First-principles data

Formula	System	Theory	Remark	Leading-edge position of the O K-edge XAS at σ_abs = 0.25 Mb [eV]	Centre of gravity of the oxygen K-edge X-ray absorption spectrum over 528–548 eV [eV]	O K-edge XANES peak energy (peak 1 of 3) [eV]	Photon energy of O K-edge absorption peak 2 of 3 [eV]	O K-edge XANES peak position (peak 3 of 3) [eV]
glassy InGaZnO4	O atom (neighbours Zn at 2.04 Å (which has 4 O), In at 2.08 Å (5 O), Zn at 2.09 Å (4 O), In at 2.11 Å (5 O); 2.75 Å from the defect) at an O vacancy (charge 0; the missing O was bonded to 2 In and 1 Zn; nearest metals Zn at 1.7 Å, In at 1.8 Å, In at 2.2 Å, Zn at 2.7 Å and Zn at 3.1 Å), broadening = 1 eV, energy calibrated to expt. ZnO peak	r2SCAN with a full core hole	such values missed their lab check; a learned potential made the glass	531.31	538.58	532.4	535.5	538.2